DFT results

Calculations on Cu2MgGeS2Se2 in C2 with LDA (remark: doubtful: it includes the strain energy of another functional's geometry) yield a ΔEf of -0.57 eV/atom.
Calculations on Sn2HfGe3Se12 in P1 with PBEsol yield a ΔEf of -0.33 eV/atom.
With MS-PBEl, we obtain for LaY4 in Cmmm a ΔEf of 0.03 eV/atom.
With MACE-MPA-0 (machine-learned potential), we obtain for HfMn2Zn3 in P4/mmm a ΔEf of -0.04 eV/atom.
With HSE06, we obtain for CdSb2 in P-3m1 (remark: doubtful: it includes the strain energy of another functional's geometry) a ΔEf of 0.07 eV/atom.
Calculations on Ga3AsBi2 in P4/mmm with SCAN (remark: doubtful: it includes the strain energy of another functional's geometry) yield a ΔEf of 0.24 eV/atom.
Calculations on Li2HfSSe2 in C2/m with MACE-MPA-0 (machine-learned potential) yield a ΔEf of -1.31 eV/atom.
With SevenNet-0 (machine-learned potential), we obtain for NbCo2Si in Fm-3m a ΔEf of -0.41 eV/atom.
Calculations on Zn2NF in Fd-3m with PBEsol yield a ΔEf of -0.71 eV/atom.
Calculations on Sn2C9Si5 in R3m with PET-OMat-S (machine-learned potential) yield a ΔEf of 0.79 eV/atom.
With WC, we obtain for Ni5Al4Ge in P4/mmm (remark: doubtful: it includes the strain energy of another functional's geometry) a ΔEf of -0.57 eV/atom.
With GAM, we obtain for Pt2CuAl4 in R-3m a ΔEf of -0.41 eV/atom.
Calculations on InAl5PSb5 in P3m1 with MACE-MPA-0 (machine-learned potential) yield a ΔEf of -0.17 eV/atom.
Calculations on Fe3Co4Ni3 in P3m1 with HSE06 (remark: doubtful: it includes the strain energy of another functional's geometry) yield a ΔEf of 0.01 eV/atom.
Calculations on TiMo2Ni in R-3m with vdW-DF-cx (remark: doubtful: it includes the strain energy of another functional's geometry) yield a ΔEf of 0.22 eV/atom.
With r2SCAN, we obtain for W4Mn3 in R-3m (remark: doubtful) a ΔEf of 0.16 eV/atom.